Simulation summary

## monoclinic Cl6 Hg1 Pd1 Tl2 (space group C2/m)
HSE06 results
calculated electronic band gap: 3.02 eV

## (100)-oriented monoclinic Ge1 Ni5 surface (space group C2/m), d_slab = 11.0 Å
PBEsol results
calculated electronic band gap: 0.00 eV

## (100)-oriented tetragonal Ag1 In5 Sb1 surface (space group I4mm), d_slab = 4.9 Å
PBEsol results
calculated electronic band gap: 0.00 eV

## Ta2WMo6 (space group C2/m), (110) surface, 8.4 Å film
r2SCAN+SOC results
calculated electronic band gap: 0.00 eV

## BaScAuTe3 (space group P21/m), (010) surface, 13.0 Å film
HSE06 results
calculated electronic band gap: 1.67 eV

## W2Mo3S2Se8 (space group Cm)
r2SCAN+D3(BJ)-ATM results
calculated electronic band gap: 1.08 eV

## (010)-oriented monoclinic Mg1 Rh2 Zn3 surface (space group P2_1/m), d_slab = 8.1 Å
HSE06 results
calculated electronic band gap: 0.00 eV

## hexagonal At2 Sn1 (space group P6_3mc), ultrathin sheet, 1 layer thick
LDA results
calculated electronic band gap: 1.57 eV